First-principles data

When a Zn atom (neighbours O at 1.94, 1.98, 2.06 and 2.10 Å; nearest metal Zn at 2.60 Å; 4.74 Å from the defect) at an O vacancy (charge +1; the missing O was bonded to 1 Ga and 2 Zn; nearest metals Ga at 1.8 Å, Zn at 2.1 Å, Zn at 2.2 Å, Ga at 2.9 Å and Ga at 3.3 Å) in amorphous Ga-Zn oxide (Ga:Zn = 1:1) is calculated with r2SCAN (remark: not checked against measurements; a learned potential made the glass; the isotropic part lacks core polarization; this form is never the stable one in HSE06), the isotropic part of the ⁶⁷Zn hyperfine interaction is 9.4 MHz, the smallest-magnitude principal value of the ⁶⁷Zn hyperfine tensor is 8.8 MHz, the ⁶⁷Zn hyperfine coupling Ayy (intermediate-magnitude principal value) is 9.2 MHz and the ⁶⁷Zn hyperfine tensor eigenvalue of greatest magnitude is 10.0 MHz.

When a Zn atom (neighbours O at 1.91, 1.98, 1.99 and 2.00 Å; nearest metal In at 2.99 Å; 2.2 Å from the defect) at an O vacancy (charge +1; the missing O was bonded to 2 Ga and 1 Zn; nearest metals Ga at 1.8 Å, Ga at 1.9 Å, Zn at 2.2 Å, Zn at 3.6 Å and Zn at 3.7 Å) in amorphous phase of In-Ga-Zn-O with 1:4:1 cation stoichiometry is calculated with LAK on r2SCAN geometries (remark: not checked against measurements; a learned potential made the glass; the isotropic part lacks core polarization; this form is never the stable one in HSE06), the isotropic part of the ⁶⁷Zn hyperfine interaction is -8.7 MHz, the smallest-magnitude principal value of the ⁶⁷Zn hyperfine tensor is -7.5 MHz, the ⁶⁷Zn hyperfine coupling Ayy (intermediate-magnitude principal value) is -7.8 MHz and the ⁶⁷Zn hyperfine tensor eigenvalue of greatest magnitude is -10.8 MHz.

We ran r2SCAN on a Zn atom (neighbours O at 1.93, 1.96, 2.00 and 2.03 Å; nearest metal Zn at 2.91 Å; 5.93 Å from the defect) at an O vacancy holding one H (charge 0; as H on metal; the missing O was bonded to 1 Ga and 2 Zn; nearest metals Ga at 1.6 Å, Zn at 2.1 Å, Zn at 2.9 Å, Zn at 3.1 Å and Zn at 3.5 Å) in a-GaZnO (Ga:Zn = 1:5) (remark: not checked against measurements; a learned potential made the glass; the isotropic part lacks core polarization; this form is never the stable one in HSE06) and found that its isotropic part of the ⁶⁷Zn hyperfine interaction is 7.1 MHz, its smallest-magnitude principal value of the ⁶⁷Zn hyperfine tensor is 6.7 MHz, its ⁶⁷Zn hyperfine coupling Ayy (intermediate-magnitude principal value) is 6.9 MHz and its ⁶⁷Zn hyperfine tensor eigenvalue of greatest magnitude is 7.6 MHz.

When a Zn atom (neighbours O at 1.93, 1.95, 1.95 and 2.12 Å; H at 1.96 Å; nearest metal Zn at 2.98 Å; 1.96 Å from the defect) at interstitial H (charge 0; as H on metal; nearest metals Zn at 1.7 Å, Zn at 2.0 Å, Ga at 2.6 Å, Ga at 3.3 Å and In at 3.3 Å) in amorphous phase of In-Ga-Zn-O with 1:1:2 cation stoichiometry is calculated with LAK on r2SCAN geometries (remark: a learned potential made the glass; the structure isn't a minimum in HSE06; the isotropic part lacks core polarization; this form is never the stable one in HSE06), the isotropic part of the ⁶⁷Zn hyperfine interaction is -35.9 MHz, the smallest-magnitude principal value of the ⁶⁷Zn hyperfine tensor is -26.6 MHz, the ⁶⁷Zn hyperfine coupling Ayy (intermediate-magnitude principal value) is -38.2 MHz and the ⁶⁷Zn hyperfine tensor eigenvalue of greatest magnitude is -42.9 MHz.

When a Zn atom (neighbours O at 1.86 and 1.92 Å; nearest metal Ga at 2.70 Å; 1.83 Å from the defect) with the most spin in its sphere at an O vacancy (charge +1; the missing O was bonded to 1 Ga and 2 Zn; nearest metals Zn at 1.8 Å, Ga at 1.8 Å, Zn at 2.3 Å, Zn at 2.6 Å and Zn at 3.2 Å) in amorphous InGaZnO4 is calculated with HSE06 on r2SCAN geometries (remark: not checked against measurements; a learned potential made the glass; it may ionize in a larger cell; the isotropic part lacks core polarization; this form is never the stable one in HSE06), the isotropic part of the ⁶⁷Zn hyperfine interaction is 342 MHz, the smallest-magnitude principal value of the ⁶⁷Zn hyperfine tensor is 330 MHz, the ⁶⁷Zn hyperfine coupling Ayy (intermediate-magnitude principal value) is 335 MHz and the ⁶⁷Zn hyperfine tensor eigenvalue of greatest magnitude is 361 MHz.

We ran HSE06 on r2SCAN geometries on a Zn atom (neighbours O at 1.87, 1.88 and 1.96 Å; nearest metal Ga at 2.96 Å; 2.08 Å from the defect) at an O vacancy (charge +1; the missing O was bonded to 2 In and 2 Zn; nearest metals In at 1.9 Å, Zn at 2.1 Å, In at 2.4 Å, Zn at 2.5 Å and Zn at 3.5 Å) in amorphous phase of In-Ga-Zn-O with 2:1:3 cation stoichiometry (remark: not checked against measurements; a learned potential made the glass; the isotropic part lacks core polarization; this form is never the stable one in HSE06) and found that its isotropic part of the ⁶⁷Zn hyperfine interaction is 28.8 MHz, its smallest-magnitude principal value of the ⁶⁷Zn hyperfine tensor is 21.6 MHz, its ⁶⁷Zn hyperfine coupling Ayy (intermediate-magnitude principal value) is 26.6 MHz and its ⁶⁷Zn hyperfine tensor eigenvalue of greatest magnitude is 38.2 MHz.

We ran LAK on r2SCAN geometries on a Zn atom (neighbours O at 2.00, 2.00, 2.03 and 2.05 Å; H at 1.76 Å; nearest metal Zn at 2.99 Å; 1.76 Å from the defect) at interstitial H (charge 0; as H on metal; nearest metals Zn at 1.8 Å, Zn at 1.9 Å, Zn at 2.9 Å, Zn at 2.9 Å and Ga at 3.2 Å) in amorphous In-Ga-Zn oxide (In:Ga:Zn = 1:1:4) (remark: a learned potential made the glass; the isotropic part lacks core polarization; this form is never the stable one in HSE06) and found that its isotropic part of the ⁶⁷Zn hyperfine interaction is -49.4 MHz, its smallest-magnitude principal value of the ⁶⁷Zn hyperfine tensor is -35.0 MHz, its ⁶⁷Zn hyperfine coupling Ayy (intermediate-magnitude principal value) is -48.7 MHz and its ⁶⁷Zn hyperfine tensor eigenvalue of greatest magnitude is -64.4 MHz.

We ran r2SCAN on a Zn atom (neighbours O at 1.94, 1.97, 2.01 and 2.02 Å; nearest metal Ga at 3.17 Å; 5.7 Å from the defect) at an O vacancy holding one H (charge 0; as H on metal; the missing O was bonded to 1 In, 1 Ga and 2 Zn; nearest metals Ga at 1.6 Å, Zn at 1.9 Å, In at 2.6 Å, Zn at 2.6 Å and Zn at 3.6 Å) in amorphous phase of In-Ga-Zn-O with 1:3:2 cation stoichiometry (remark: not checked against measurements; a learned potential made the glass; it may ionize in a larger cell; the isotropic part lacks core polarization; this form is never the stable one in HSE06) and found that its isotropic part of the ⁶⁷Zn hyperfine interaction is 16.0 MHz, its smallest-magnitude principal value of the ⁶⁷Zn hyperfine tensor is 15.1 MHz, its ⁶⁷Zn hyperfine coupling Ayy (intermediate-magnitude principal value) is 15.4 MHz and its ⁶⁷Zn hyperfine tensor eigenvalue of greatest magnitude is 17.4 MHz.